Computed values

| crystal | symmetry | theory | result |
|---|---|---|---|
| Sc<sub>3</sub>Se | I-4, no. 82 | r2SCAN meta-GGA | resistivity–mean free path product along the worst axis 54.6 ×10⁻¹⁶ Ω m²; current spin polarization 1 % |
| V<sub>4</sub>CAs<sub>2</sub>N | P-3m1, no. 164 | r2SCAN meta-GGA | formation energy from the elements -0.73 eV per atom |
| Rb5Tl3O | Cmcm | r2SCAN meta-GGA | hydrostatic pressure coefficient of the energy gap 77.3 meV/GPa; theoretical band gap volume deformation potential -0.79 eV; theoretical logarithmic volume derivative of the minimum direct bandgap -1.12 eV; modulus of hydrostatic compression 10.3 GPa |
| KPHSe<sub>3</sub> | C2/m, no. 12 | r2SCAN+rVV10 | mean atomic volume 24.9 Å³ per atom |